{"compound": "Sn2Ge3SiN8", "space_group": "C2", "system": "+3.6% biaxial strain in the (001) plane, other dimensions held", "method": "MACE-MPA-0+D3(BJ) (machine-learned potential)", "strain energy per atom [meV/atom]": 38.67, "mean in-plane stress σ∥ (positive = tensile) [GPa]": 12.75}